At the RPBE//r2SCAN+rVV10 level, the reaction Si4H10(g) → Si2H5* + Si2H5* (dissociative adsorption; the two halves go to facing atoms of two dimer rows) at whichever two nearby dimer atoms give the lowest path (bare Si and bare Si) on clean Si(001)-(2×1) (periodic surface cell, 2.36 nm²) (remark: not checked against measurements) shows an energy of adsorption before reaction, with negative values for bound states of 0.17 eV and an energy of the product at the best site found, relative to the separated reactants of -1.52 eV.
At the r2SCAN+rVV10 level, the reaction O-H* + Hf(MeCp)2Me(OMe) → O-Hf(MeCp)Me(OMe)* + MeCpH (first ligand exchange) on hydroxylated (101) surface of α-cristobalite SiO₂, 4.9 OH nm⁻², all single silanols (periodic surface cell, 1.63 nm²) (remark: not checked against measurements) shows an energy of adsorption before reaction, with negative values for bound states of -1.20 eV, a reaction energy from separated reactants to separated products of -0.60 eV, an energy of the separated products relative to the separated reactants, at the best site found of -0.92 eV, a reaction energy excluding product desorption (separated reactants to adsorbed products) of -0.81 eV and an energy required to desorb the gaseous product of 0.21 eV.